DFT results

According to ωB97M-V/C-PCM//B3LYP-D4, the aqueous oxidation of the Ge-Ge bond of GeH2(GeH3)-GeH3 (a cluster model of germanium) by H2O2 with NH3 (one-step oxidation mechanism, with 3 additional explicit waters, etchant as a preformed complex at 1 M) (remark: this method missed its lab check; the change with temperature is unreliable; probably too high, as this functional overestimates saddles with a long O-O bond; ωB97M-V's barriers for Ge and SiGe are far above those from measured etch rates) has a log₁₀(k_TST/s⁻¹) per bond (80 °C, [preassociated etchant] = 1 M) of -11.0. According to LAK on r²SCAN geometries, an In atom (bonded to 5 O and 1 H; to 6 O without the defect; 2.00 Å from the defect) at an O vacancy holding two H (charge +2; as one H on metal and a hydroxyl; the missing O was bonded to 3 In; nearest metals In at 1.8 Å, In at 2.2 Å, In at 2.3 Å, In at 3.7 Å and In at 3.7 Å) in amorphous ternary oxide containing indium and gallium in a mole ratio of 3 to 1 (remark: such values missed their lab check, which had only other elements; a learned potential made the glass) has a QCC C_Q for In-115 of 136 MHz. According to r²SCAN+rVV10, initially bare monoclinic ZrO2(-111), after replacing 3.0 O per nm² by 2 Br each (1.33 nm² cell) has a valence band maximum of the slab relative to vacuum of -7.06 eV and a conduction band edge position of the slab vs. vacuum of -4.14 eV. At the r²SCAN-D4//ωB97X-D3(BJ) level, gaseous ReO3(NH2) (name: amidotrioxorhenium) (remark: not checked against measurements) shows an IE_v of 10.87 eV, an adiabatic IP of 10.71 eV, a vertical electron affinity of 0.68 eV, an EA_adiab of 1.26 eV and a vertical detachment energy of the anion of 1.87 eV. At the DD-r²SCAN level, the P-H pair (P_Si–H_i) in β-trisilicon tetranitride (net magnetization 1 μB (q = +1), 0 μB (q = 0)) (remark: it has rearranged away from the named sites; one charge is never the lowest (negative U)) shows a configuration-coordinate difference ΔQ between the q = +1 and q = 0 equilibrium geometries of 1.93 amu^½ Å and a maximum displacement of any atom between the q = +1 and q = 0 geometries of 0.56 Å. According to ωB97M-V//PBE0-D3(BJ), the gas-phase reaction Ir(CH2CHCHCH2)Cp → Ir(CH2CHCHCH2) + Cp (remark: not checked against measurements) has an enthalpy of reaction at 298 K of 532.9 kJ mol⁻¹. At the r2SCAN level, interstitial F in amorphous In-Ga-Zn oxide (In:Ga:Zn = 1:3:6) (at a site where it rests at charge -1 as a fluoride ion, with F bonded to Ga at 1.99 Å, Zn at 2.00 Å, Fermi level at the conduction band minimum, against ½F2) (remark: a learned potential made the glass; not checked against measurements; one site in one model) shows an E_form, charge state -1 of -3.33 eV. According to r²SCAN-D4/SMD//B3LYP-D4 with no outer waters, the aqueous equilibrium [Hg(H2O)6]²⁺ + C2H2N3⁻ ⇌ [Hg(C2H3N3)(OH)(H2O)]⁺ + 4 H2O (ligand, in any protonation state: 1,2,4-triazole) (remark: the same calculation in ωB97M-V/SMD missed its lab check; the method's mean absolute error on like measurements is 8.8 log units) has a log K for binding at 25 °C of 23.2. At the PBE0-D3(BJ) on r²SCAN+rVV10 geometries level, one CH4 molecule in methyl-terminated OSG (SiCOH) with Me/Si ≈ 0.67 (Si27C18O45H54 cell) (lowest-energy site in one cell, centered 3.05 Å from the nearest atom of the pristine glass, shortest H–H contact 2.53 Å) (remark: not checked against measurements; the glass is a bond-switching model) shows an incorporation energy relative to the isolated gas species (negative if bound) of -0.27 eV. According to r²SCAN on r²SCAN+rVV10 geometries, a Cl atom (bonded to Ta) of intact adsorbed TaCl5 on clean RuAl(110) surface (adsorbed at an areal density of 1.00/nm²) (remark: at best metastable, as a reacted form is lower; a charge-transfer final state, so the main line may lie higher) has a Bader charge of Cl with the core hole (hole charge included) of 0.03 e and a screening electrons gained by the adsorbate with the core hole (Bader count, which overstates charge transfer) of 0.95. According to transition-state theory on ωB97M-V//r²SCAN+rVV10 with a CCSD(T) cluster correction, the reaction SiH4(g) + Cl* → H* + SiH3Cl(g) (exchange with a surface group; the two bonds swap partners) at a surface Si atom on Cl-covered Si(001)-2×1, with one C atom just under the site (2.36 nm² cell) (remark: not checked against measurements) has a log rate (base 10, s⁻¹ per free site) with the gas at 1 Torr as the initial state, at 400 °C of -9.1, a log rate (base 10, s⁻¹ per free site) with the gas at 1 Torr as the initial state, at 600 °C of -6.4, a log rate (base 10, s⁻¹ per free site) with the gas at 1 Torr as the initial state, at 800 °C of -4.6 and a log rate (base 10, s⁻¹ per free site) with the gas at 1 Torr as the initial state, at 1000 °C of -3.4. At the HSE06 on r²SCAN geometries level, an O atom (bonded to 3 In and 1 Ga; 3.65 Å from the defect) at an O vacancy (charge 0; the missing O was bonded to 3 In and 1 Ga; nearest metals In at 1.5 Å, Ga at 1.8 Å, In at 2.6 Å, In at 2.7 Å and Ga at 3.2 Å) in low-density a-InGaZnO4 model with ρ = 5.53 g·cm⁻³ (remark: such values missed their lab check; a learned potential made the glass; includes a lasting rearrangement of the glass) shows a ¹⁷O NMR quadrupolar coupling parameter C_Q of 1.43 MHz. At the PBEsol on rescaled r²SCAN geometries level, a free-standing 1.79 nm thick (100) film of Cu (space group Fm-3m) (10 atomic layers, 300 K, current along [001]) (remark: not checked against measurements) shows a Sharvin conductance per unit width of 25.1 G₀/nm, an area-normalized ballistic conductance of 1.09 ×10¹⁵ S/m², an area-normalized ballistic conductance relative to bulk of 0.975 and a CRTA conductivity divided by the bulk value at identical τ of 0.939. At the rev-vdW-DF2 level, *CH3CH2CH → *CH3CH2C + *H over Rh(111) (remark: this method missed its lab check) shows a forward barrier E_a,fwd, referenced to the adsorbed reactant of 0.02 eV. At the r2SCAN level, the interfacial N interstitial in the coincidence cell of tetragonal WSi2(110) on Ta-terminated WC-type TaN(0001) (interfacial solute density of one atom per 0.71 nm², 4:9 surface cells in coincidence at 0.2°, TaN side strained by 3.1% and 2.3%) (remark: this method missed its lab check; an idealized interface, with no sites tried inside the TaN; the host has moments that may be an artifact; the conductor would break within itself first) shows a change in ideal work of separation per segregant atom, Rice-Wang thermodynamic model, segregant on the WSi2 fracture surface (negative if embrittling) of -0.20 eV and a change in work of separation per unit area, solute on the WSi2 fracture surface of -0.05 J m-2. According to HSE06, Si substituting for N (Si_N) in wurtzite gallium(III) nitride (most stable geometry for each charge state) (remark: not checked against measurements) has a V_rel (q = 0) of 17.4 Å3, a slope of the defect formation energy versus biaxial strain in the (001) plane (tensile positive) for charge state 0 of -275 meV/%, a lowest slope of formation energy vs. tensile strain among defect orientations, uniaxial stress along [100], charge 0 of -136 meV/% and a rate of change of the formation energy with uniaxial-stress tensile strain along [100], q = 0, highest value over orientations of -72 meV/%. At the r²SCAN + spin-orbit coupling level, orthorhombic K3Au5In (space group Imma, #74) (r2SCAN-relaxed structure, a < c < b) shows a ballistic conductance per unit area across the (001) plane of 0.159 ×10¹⁵ S/m², a ballistic conductance per unit area across the (100) plane of 0.231 ×10¹⁵ S/m², a ballistic conductance per unit area across the (010) plane of 0.150 ×10¹⁵ S/m², a ballistic conductance per unit area across the (110) plane of 0.228 ×10¹⁵ S/m², a ballistic conductance per unit area across the (101) plane of 0.207 ×10¹⁵ S/m² and a ballistic conductance per unit area across the (011) plane of 0.157 ×10¹⁵ S/m². According to ωB97M(2)//PBE0-D3(BJ), the gas-phase reaction HfCp2Cl2 + H2O → HfCp2Cl(OH) + HCl (remark: not checked against measurements) has an enthalpy of reaction at 298 K of 46.8 kJ mol⁻¹. According to optB88-vdW//rev-vdW-DF2, SiF2CH3 adspecies on the Si termination of TaSi2(10-12) (remark: the same calculation in rev-vdW-DF2 missed its lab check) has a reaction energy of formation from gaseous CH4, SiH4, HF and H2 of -3.09 eV. At the rev-vdW-DF2 on r²SCAN+rVV10 geometries level, the reaction Si-O + HCl → Si-Cl + H-O of one molecule with one Si-O bond in PSG with a cation fraction P/(P + Si) of 1/9 (model Si32P4O74) (single typical site: bond length 1.63 Å, Si under attack with 4 O neighbors, departing O with 2 Si neighbors and a bond angle of 156°) (remark: barely checked against measurements; the glass is a bond-switching model; probably about 0.2 eV too low, to judge by coupled cluster on molecules; the highest of 3 saddles; a higher saddle may lie on the way) shows an E_TS (vs. free gas + empty glass) of 1.70 eV and an activation energy relative to the molecule's lowest-energy state next to the bond of 2.14 eV. At the scalar-relativistic r²SCAN level, the isolated neutral Ti–Rh diatomic system (rhodium projectile, titanium target at rest, energies in the laboratory system, classical scattering by the repulsive branch of the lowest state identified) (remark: not checked against measurements) shows a nuclear stopping cross section at 315 eV of 495 eV Å², a nuclear stopping cross section at 945 eV of 967 eV Å², a nuclear stopping cross section at 3150 eV of 1840 eV Å² and a nuclear stopping cross section at 9449 eV of 2840 eV Å². According to ωB97M-V//PBE0-D3(BJ), the gas-phase reaction GaMe2(NEtMe) → GaMe2 + NEtMe (remark: not checked against measurements) has a bond dissociation enthalpy (BDE) at 298 K of 330.3 kJ mol⁻¹, a reaction free energy at 298 K and 1 bar of 274 kJ mol⁻¹, a reaction free energy at 500 K and 1 bar of 236 kJ mol⁻¹ and a reaction free energy at 700 K and 1 bar of 198 kJ mol⁻¹. At the r²SCAN ΔSCF level, As on Ge's site next to interstitial H in rutile GeO2 (space group P42/mnm) (charge 0, atom: O with 1 H at 0.98 Å, 2 Ge at 1.92 Å, 1 As at 2.31 Å and 1 O at 2.44 Å, 1.0 Å from the defect) (remark: such values missed their lab check) shows a change in oxygen 1s binding energy from its perfect-crystal value of 1.06 eV, an initial-state contribution to the O 1s core-level shift relative to the perfect crystal of 0.82 eV and a final-state contribution to the O 1s core-level shift relative to the perfect crystal of 0.24 eV. At the ωB97X-D3(BJ) level, gaseous Ir(acac)(C2H4) (name: (acetylacetonato)(ethylene)iridium) shows a shortest central atom–ligand distance d(Ir–O) of 1.945 Å, a longest center-to-ligand Ir–O distance of 2.036 Å, a center-to-ligand Ir-C separation of 2.081 Å, a smallest C2H4-Ir-O angle of 91 degrees, a largest C2H4-Ir-O angle of 175 degrees and an O–Ir–O angle of 94 deg. According to r2SCAN, Br substituting for O (Br_O) in ferroelectric orthorhombic hafnium dioxide (at the 4a Wyckoff position with 3 Hf + 1 O neighbours, average distance 2.21 Å) (remark: this charge state isn't settled) has a Bader charge of the Br atom in charge state -1 of -0.61 e, a Bader charge of the Br atom in charge state -2 of -0.63 e, a Bader charge of the Br atom in charge state -3 of -0.62 e, a Bader charge of the Br atom in charge state -4 of -0.65 e and a Bader charge of the Br atom in charge state -5 of -0.68 e. According to CCSD(T)//ωB97X-D3(BJ), the gas-phase dissociation disilazane → SiH3NHSiH2 + H (remark: not checked against measurements) has a ΔE_diss(0 K) of 3.88 eV. At the r2SCAN level, interstitial O in bixbyite In2O3 (space group Ia-3) (charge -2) shows a Bader charge on a single O atom at 0.0 Å from the defect centre of -1.27 e, an In Bader charge averaged over 3 atoms located 2.1 Å from the center of the defect of 1.96 e, a Bader charge on a single In atom at 2.2 Å from the defect centre of 1.95 e, an O Bader charge averaged over 6 atoms located 2.6 Å from the center of the defect of -1.28 e, an O Bader charge averaged over 3 atoms located 3.5 Å from the center of the defect of -1.29 e and a Bader charge on a single O atom at 3.9 Å from the defect centre of -1.29 e. At the r2SCAN level, the F-43m GaAs host with zinc incorporated at 3.12% of the gallium lattice positions (6.9×10²⁰ cm⁻³) (neutral dopants in a periodic supercell, undoped r2SCAN lattice parameters, without SOC) (remark: not checked against measurements) shows a rigid-band Fermi energy measured downward from the valence band edge of the dopant-free host at matched hole density of 0.225 eV and a density of states at E_F with the host bands unperturbed and E_F shifted to give the same hole concentration of 4.7e+21 per eV per cm³. At the rev-vdW-DF2//r²SCAN+rVV10 level, a full inhibitor layer of chlorotrimethylsilane (bound by SiMe3Cl → SiC3H9* + Cl*) on bare TiN(100) (1.78 nm² cell, 2.2 molecules per nm²) (remark: r2SCAN+rVV10 missed its lab check on layers' densities and losses; its electronic state is in doubt) shows a mean ΔE_r per molecule of -0.50 eV and an energy change on re-adsorption of the most loosely bound inhibitor molecule of -0.31 eV. At the RPBE level, Te diffusion in bulk fcc Ag (remark: the same calculation in r2SCAN missed its lab check) shows a relative energy of substitutional Te, referenced to the most stable Te state there of 0.00 eV and an energy of the Te_Ag–v_Ag pair above the most favourable Te configuration there of 0.41 eV. At the RPBE on rescaled r²SCAN geometries level, an interstitial F atom (F_i) in orthorhombic TiSi2 (titanium disilicide) (space group Cmcm, #63) (energetically most favorable site, gaseous F2 as the F reservoir) (remark: not checked against measurements) shows an E_sol (no ZPE) of 0.74 eV and a ZPE-corrected solution energy (ZPE from r2SCAN) of 0.78 eV. According to B2GP-PLYP-D3(BJ)//ωB97X-D3(BJ), the gas-phase dissociative electron attachment e⁻ + B(OiPr) → B⁻ + OiPr (remark: not checked against measurements) has an E_th (thermochemical, 0 K) of 6.10 eV.